Task: estimate the PET-OMat-S (machine-learned potential) result for Mo4Cu3Pt (space group #35).
Answer: volume 14.3 Å³ per atom

Q: What does DFT (r2SCAN) give for AlAsO4 (space group #65)?
A: The lattice constant a is 5.993 Å, the lattice constant b is 6.338 Å, the lattice constant c is 2.827 Å, the density is 5.130 g/cm³ and the mean distance to the nearest neighbour is 1.826 Å.
Experiment gives AlAsO4 (trigonal, P3121) a density of 3.36 g/cm³ (293 K, X-ray density).

Q: What does HISS give for InAlNSb (space group R3m)?
A: The volume is 19.6 Å³ per atom.

Task: estimate the DFT (r2SCAN) result for K2Cd2OSe2 (space group #12) (+3% biaxial strain in the (010) plane) (remark: without LO-TO splitting).
Answer: highest zone-center phonon 546 cm⁻¹

Task: estimate the DFT (PBEsol) result for KRb2InCl6 (space group #148) (on the lattice of Cs2KInCl6).
Answer: lowest optical phonon at the zone centre (negative if imaginary) 42.51 cm⁻¹, mean electronic relative permittivity 2.620, long-wavelength refractive index (mean over directions) 1.619 and birefringence (extraordinary less ordinary index) 0.017

Task: estimate the rev-vdW-DF2 result for K2CdSiS3Te (space group #8) (on the lattice of Ag2CdSiS3Te).
Answer: calculated band gap 1.23 eV

Task: estimate the DFT (r2SCAN) result for ScPdNi4 (space group #216) (remark: without LO-TO splitting).
Answer: highest zone-center phonon 366 cm⁻¹

Task: estimate the DFT (PBEsol) result for CuInSiS4 (space group I-4).
Answer: volume 21.2 Å³ per atom